CeMn₂Ga₂C (space group P4/mmm) by r²SCAN -> ΔE$_{f}$ -0.40 eV per atom